Calculated properties

Cu (copper) (Fm-3m), Mn impurity on the (100) surface, unreconstructed vicinal (9 -1 1) surface, steps along [011], terrace width 11.4 Å, one Mn per 7.6 Å of step length, Mn substituting for a surface-layer Cu atom at the foot of the step by RPBE on rescaled PBEsol geometries => magnetic moment of Mn 3.9 μB